r²SCAN gives Mn5Pd6Zn (space group Immm) a resistivity times mean free path along worst axis of 53.7 ×10⁻¹⁶ Ω m².

r²SCAN predicts that TaNb3Mo (space group P-1) has a resistivity times mean free path along worst axis of 8.47 ×10⁻¹⁶ Ω m².

r2SCAN+rVV10 gives YCu2Te3 (space group C2/m) a resistivity times mean free path along worst axis of 75.1 ×10⁻¹⁶ Ω m².

r²SCAN gives Sc3TeS (space group P21/m) a resistivity times mean free path along worst axis of 40.2 ×10⁻¹⁶ Ω m².

r²SCAN gives PtCu2Au3 (space group C2/m) a resistivity times mean free path along worst axis of 14.5 ×10⁻¹⁶ Ω m².

r²SCAN predicts that Ti5Co6Pd (space group Cmmm) has a resistivity times mean free path along worst axis of 36.5 ×10⁻¹⁶ Ω m².

r2SCAN+rVV10 predicts that Ni3RhTe8 (space group C2/m) has a resistivity times mean free path along worst axis of 25.7 ×10⁻¹⁶ Ω m².

r²SCAN predicts that SrMgInSn2 (space group I-4m2) has a resistivity times mean free path along worst axis of 34.3 ×10⁻¹⁶ Ω m².

r²SCAN gives CaRuGe2 (space group P21/m) a resistivity times mean free path along worst axis of 29.7 ×10⁻¹⁶ Ω m².

r²SCAN gives Cr2NiPt5 (space group Pbam) a resistivity times mean free path along worst axis of 14.4 ×10⁻¹⁶ Ω m² and a spin polarisation of current of 29 %.

r²SCAN predicts that Sc4Co3Ni (space group P4/mmm) has a resistivity times mean free path along worst axis of 14.8 ×10⁻¹⁶ Ω m² and a spin polarisation of current of 68 %.

r2SCAN+rVV10 predicts that Ba2MgAu4Sb3 (space group P-4m2) has a resistivity times mean free path along worst axis of 49.6 ×10⁻¹⁶ Ω m².

r²SCAN gives Ni6SnS2 (space group I4mm) a resistivity times mean free path along worst axis of 67.6 ×10⁻¹⁶ Ω m² and a spin polarisation of current of 14 %.

r²SCAN gives Zr2Pd2In (space group P4/mbm) a resistivity times mean free path along worst axis of 32.8 ×10⁻¹⁶ Ω m².

r²SCAN predicts that Sr2CuAsN (space group P21/m) has a resistivity times mean free path along worst axis of 353 ×10⁻¹⁶ Ω m².

r²SCAN predicts that Y2Co3Ga (space group P63/mmc) has a resistivity times mean free path along worst axis of 49.4 ×10⁻¹⁶ Ω m² and a spin polarisation of current of 20 %.